Computed values

1. Ti4AgC3 (space group P63/mmc): r2SCAN meta-GGA Ti 3d electron count per atom (filled states) 2.8, occupied Ti 3d band center relative to the Fermi level -2.80 eV, Ag 4d electron count per atom (filled states) 9.8, occupied Ag 4d band center relative to the Fermi level -4.83 eV, C 2p electron count per atom (filled states) 3.4, occupied C 2p band center relative to the Fermi level -3.36 eV
2. HfSn(PO4)2 (space group #12): r2SCAN meta-GGA Hf 5d electron count per atom (filled states) 1.7, occupied Hf 5d band centre relative to the VBM -4.85 eV, Sn 5s electron count per atom (filled states) 1.9, occupied Sn 5s band centre relative to the VBM -3.34 eV, Sn 5p electron count per atom (filled states) 0.8, occupied Sn 5p band centre relative to the VBM -4.01 eV
3. K2Mg3SiAs4 (space group C222): r2SCAN+rVV10 K 3p electron count per atom (filled states) 6.0, occupied K 3p band centre relative to the VBM -14.39 eV, Si 3p electron count per atom (filled states) 2.6, As 4s electron count per atom (filled states) 1.8, occupied As 4s band centre relative to the VBM -10.02 eV, As 4p electron count per atom (filled states) 4.5
4. CrFe4Pd15 (space group #123): r2SCAN meta-GGA Cr 3d electron count per atom (filled states) 4.8, occupied Cr 3d band center relative to the Fermi level -1.68 eV, Fe 3d electron count per atom (filled states) 6.3, occupied Fe 3d band center relative to the Fermi level -4.07 eV, Pd 4d electron count per atom (filled states) 9.3, occupied Pd 4d band center relative to the Fermi level -2.94 eV
5. TaCoIrAl (space group #216): r2SCAN meta-GGA Ta 5d electron count per atom (filled states) 4.0, occupied Ta 5d band centre relative to the VBM -3.58 eV, Co 3d electron count per atom (filled states) 7.8, occupied Co 3d band centre relative to the VBM -2.60 eV, Ir 5d electron count per atom (filled states) 8.0, occupied Ir 5d band centre relative to the VBM -4.05 eV
6. GdICl2 (space group #12): r2SCAN+rVV10 Gd 5d electron count per atom (filled states) 1.7, Gd 4f electron count per atom (filled states) 7.1, occupied Gd 4f band centre relative to the VBM -3.98 eV, I 5p electron count per atom (filled states) 5.3, occupied I 5p band centre relative to the VBM -0.69 eV, Cl 3p electron count per atom (filled states) 5.4
7. IrBiSb (space group #14): r2SCAN meta-GGA Ir 5d electron count per atom (filled states) 8.1, occupied Ir 5d band center relative to the Fermi level -3.01 eV, Bi 6s electron count per atom (filled states) 1.8, occupied Bi 6s band center relative to the Fermi level -11.09 eV, Bi 6p electron count per atom (filled states) 3.1, occupied Bi 6p band center relative to the Fermi level -3.08 eV
8. Li5MnO4 (space group P-1): r2SCAN+U Mn 3d electron count per atom (filled states) 5.0, occupied Mn 3d band centre relative to the VBM -2.92 eV, O 2p electron count per atom (filled states) 5.3, occupied O 2p band centre relative to the VBM -1.88 eV
9. ZrTi2NiPd3As4 (space group #6): r2SCAN meta-GGA Pd 4d electron count per atom (filled states) 9.2, occupied Pd 4d band center relative to the Fermi level -3.90 eV, As 4s electron count per atom (filled states) 1.6, occupied As 4s band center relative to the Fermi level -12.07 eV, As 4p electron count per atom (filled states) 3.8, occupied As 4p band center relative to the Fermi level -4.18 eV
10. Sc3Au4Si4 (space group #71): r2SCAN meta-GGA Sc 3d electron count per atom (filled states) 1.9, occupied Sc 3d band center relative to the Fermi level -2.38 eV, Au 5d electron count per atom (filled states) 9.6, occupied Au 5d band center relative to the Fermi level -6.06 eV, Si 3p electron count per atom (filled states) 3.3, occupied Si 3p band center relative to the Fermi level -4.01 eV
11. LaCoIn2 (space group #63): r2SCAN meta-GGA La 5d electron count per atom (filled states) 2.3, occupied La 5d band center relative to the Fermi level -2.78 eV, La 4f electron count per atom (filled states) 0.3, occupied La 4f band center relative to the Fermi level -1.71 eV, Co 3d electron count per atom (filled states) 8.0, occupied Co 3d band center relative to the Fermi level -1.72 eV
12. SrZn2(AsO4)2 (space group #14): r2SCAN meta-GGA O 2p electron count per atom (filled states) 5.1, occupied O 2p band centre relative to the VBM -2.26 eV